DFT results

HISS run on K2Y2Se3S (#8) (remark: doubtful: it includes the strain energy of another functional's geometry) finished: mixing energy relative to KYS2 and KYSe2 in the P-3m1 structure = 4.748 meV atom⁻¹